Computed values

crystal  system  theory  remark  result
aqueous cleavage of the Si-O bond of SiF-O at a corner of the prism Si6O9, on the edge between its two triangles, whose other corners bear H (a cluster model of SiO2) by HF2⁻  3 additional explicit water molecules, 1 M etchant, associative mechanism  ωB97M-V/C-PCM//B3LYP-D4  this method missed its lab check  Gibbs energy of the fourth transition state relative to the separated reactants (Si-O breaks, 25 °C) 6.2 kJ/mol; Gibbs energy of the product complex relative to the separated reactants (25 °C) -17.3 kJ/mol
aqueous-phase oxidation of Cd(OH)(H$_2$O)$_2$-SH (a model cluster for CdS) with Br$_2$ at the Cd-S bond  with 3 extra water molecules treated explicitly, 1 mol L⁻¹ etchant, oxidation via a multistep mechanism  r²SCAN-D4/SMD//B3LYP-D4  this method missed its lab check; includes the metal's uptake of water; the metal may hold too few waters  Gibbs energy of the fourth transition state relative to the separated reactants (Cd-O forms and Cd-S breaks, 25 °C) -125.7 kJ/mol; Gibbs energy of the product complex relative to the separated reactants (25 °C) -152.2 kJ/mol
Ge–N bond-breaking reaction of GeF$_3$-NH$_2$ (a cluster representing an oxidized germanium nitride surface) with F⁻ in water  3 additional explicit water molecules, 1 M etchant, associative mechanism  r²SCAN-D4/SMD//B3LYP-D4  this method missed its lab check  Gibbs energy of the fourth transition state relative to the separated reactants (Ge-F forms, 25 °C) -43.3 kJ/mol; Gibbs energy of the fourth intermediate relative to the separated reactants (adduct, 25 °C) -115.1 kJ/mol; Gibbs energy of the fifth transition state relative to the separated reactants (Ge-N breaks, 25 °C) -40.7 kJ/mol; Gibbs energy of the product complex relative to the separated reactants (25 °C) -105.4 kJ/mol
Si–N bond scission by aqueous HF/H$_3$PO$_4$ in the SiN_x model cluster Si(NH$_2$)$_2$(OH)-NH$_2$  3 additional explicit water molecules, 1 M preassociated etchant, associative pathway  PBE0-D3(BJ)/SMD//B3LYP-D4  this method missed its lab check  Gibbs energy of the fourth transition state relative to the separated reactants (Si-O forms, 25 °C) -59.5 kJ/mol; Gibbs energy of the fifth intermediate relative to the separated reactants (adduct, 25 °C) -102.0 kJ/mol; Gibbs energy of the sixth intermediate relative to the separated reactants (adduct, 25 °C) -137.0 kJ/mol; Gibbs energy of the sixth transition state relative to the separated reactants (Si-N breaks, 25 °C) -99.8 kJ/mol; Gibbs energy of the product complex relative to the separated reactants (25 °C) -143.3 kJ/mol